Simulation summary

Q: What does r²SCAN with spin–orbit coupling give for AgAlSiSe4 [I-4]?
A: The energy separation of the spin-split valence bands is 22 meV and the energy separation of the spin-split conduction bands is 0.00 meV.